First-principles data

At the PBE level, Ba2SrZr3O9 (Pmm2) shows a formation energy of -3.27 eV per atom. According to MACE-MPA-0 (machine-learned potential), HfNbS4 (P-4m2) has a formation energy of -0.95 eV per atom.